When In<sub>2</sub>TeS<sub>4</sub> (space group C2/m, monoclinic) is calculated with RS-DDH+SOC, the theoretical electronic band gap is 1.9 eV.
When NiSrSeO<sub>6</sub> (space group P312, trigonal) (at 2 GPa) is calculated with DFT (r2SCAN), the minimum optical phonon frequency ω<sub>min</sub> at the Γ point (imaginary modes negative) is 132.2 cm^-1, the one-third of the trace of the high-frequency dielectric tensor is 5.014 and the directionally averaged long-wavelength refractive index is 2.239.